First-principles data

Q: What does DFT-PBEsol give for the band of the Si-O stretch of OH bonded to Si (the higher in wavenumber of 2 such; one mode per cell) at the reacting site before the step Hf-O-H* + SiMe3(NMe2) → Hf-O-SiMe3* + HNMe2 (earlier: HfCl4 binds at O-H and loses Cl as HCl, then H2O replaces the grafted group's Cl with OH, releasing HCl (three times)) on Q³ α-cristobalite SiO2(101) surface (4.9 SiOH nm⁻²) (computational cell 1.6 nm² in area)?
A: The mean bond length ⟨r⟩ of the stretching bonds is 1.625 Å.

Task: estimate the DFT-PBEsol result for the band of the O-H stretch of hydrogen-bonded OH bonded to two Hf (the lower in wavenumber of 2 such; one mode per cell) at the reacting site after the step O-H* + SiCl4 → O-SiCl3* + HCl on (-111) facet of monoclinic HfO2 hydroxylated to 2.3 terminal and 2.3 bridging OH sites per nm² (computational cell 1.3 nm² in area) (remark: the product may have lower forms).
Answer: mean bond length ⟨r⟩ of the stretching bonds 1.023 Å

Task: estimate the r2SCAN+rVV10 result for the band of the antisymmetric C-H stretch of CH3 bonded to N (the higher in wavenumber of 2 such; one mode per cell) at the reacting site after the step SiMe3(NMe2) → SiMe3* + NMe2* on Ru(0001) with a (2×2) O adlayer at quarter-monolayer coverage in hcp hollows (computational cell 1.0 nm² in area) (remark: the product may have lower forms).
Answer: mean bond length ⟨r⟩ of the stretching bonds 1.092 Å and Cartesian interatomic force constant along the bond 29.8 eV/Å²

Q: What does r2SCAN+rVV10 give for the band of the Si-H stretch of SiH bonded to three Si (3 modes per cell) at the reacting site before the step Si-H* + Hf(NEt2)4 → Si-Hf(NEt2)3* + HNEt2 on H-saturated Si(100)-2×1 (two H per dimer, one on each Si) (computational cell 1.2 nm² in area)?
A: The mean bond length ⟨r⟩ of the stretching bonds is 1.493 Å and the Cartesian interatomic force constant along the bond is 16.1 eV/Å².